Calculations on Sc4Co3Ru (P4/mmm) with r2SCAN yield a theoretical band gap of 0.0 eV.
With r2SCAN, we obtain for Ca1 Dy1 Zn17 (#160) (remark: 4f levels left out) a theoretical band gap of 0.0 eV.
Calculations on Ca1 Ge3 Se4 (#6) with G0W0 with spin-orbit coupling yield a theoretical band gap of 1.0 eV.
Calculations on In2 Ta1 Ti3 (#65) with r2SCAN+rVV10 yield a theoretical band gap of 0.0 eV.
With G0W0 with spin-orbit coupling, we obtain for olivine lithium tetrachlorozincate a theoretical band gap of 7.8 eV.
Calculations on F5 Rb1 Sb1 (#1) with DD-r2SCANH with spin-orbit coupling yield a theoretical band gap of 7.6 eV.
Calculations on Sc15InW16N48 (R3) with r2SCANh yield a theoretical band gap of 2.5 eV.
With r2SCAN+rVV10, we obtain for KPt2Se3 (R-3m) a theoretical band gap of 1.0 eV.
With HSE06, we obtain for Pt11SiS24 (R-3) a theoretical band gap of 1.1 eV.
Calculations on gadolinium oxynitrate (#39) with r2SCAN+rVV10 yield a theoretical band gap of 3.4 eV.
With HSE06, we obtain for Cd2 P1 Sb3 Sn2 (#5) a theoretical band gap of 0.3 eV.
Calculations on S4 Sc5 Si1 (#87) with r2SCAN+rVV10 yield a theoretical band gap of 0.0 eV.